According to DFT (r2SCAN), ZrRhSi in Pnma has a real dielectric function ε1(633 nm) of 5.1 and an ε″(633 nm) of 22.